LC-ωPBE-D3(BJ)/SMD//B3LYP-D4 gives the aqueous oxidation of the Ga-P bond of GaCl2(H2O)-PH2 (a cluster model of GaP) by H2O2 (3 further explicit waters, etchant at 1 mol/L, multistep oxidation) (remark: this method missed its lab check; includes the metal's uptake of water; the metal may hold too few waters) a Gibbs energy of the first transition state relative to the separated reactants (H transfer, 25 °C) of 50.6 kJ/mol, a Gibbs energy of the first intermediate relative to the separated reactants (with the bond whole and no new group other than water on the metal, 25 °C) of 11.8 kJ/mol, a Gibbs energy of the second transition state relative to the separated reactants (Ga-O forms and 3 H transfers, 25 °C) of 55.1 kJ/mol, a Gibbs energy of the second intermediate relative to the separated reactants (with the bond whole and a new group other than water on the metal, 25 °C) of 12.2 kJ/mol and a Gibbs energy of the third transition state relative to the separated reactants (P-O forms, Ga-P breaks, O-O breaks and H transfer, 25 °C) of 115.2 kJ/mol.